Calculated properties

Formula  Symmetry  Theory  Remark  Result
Na₁₂Co₅Sn₃₁  C2  r2SCAN  the magnetic order is undecided  site magnetic moment (max.) 1.56 μB; magnetization 0.01 T; unsigned degree of spin polarisation at E_F 19 %; energy gain of the FM state over the most stable alternative spin configuration -8 meV per magnetic atom
Sr₃MnAsF₅  P6₃mc  HSE06  -  site magnetic moment (max.) 4.01 μB; magnetization 0.00 T; energy gain of the FM state over the most stable alternative spin configuration -93 meV per magnetic atom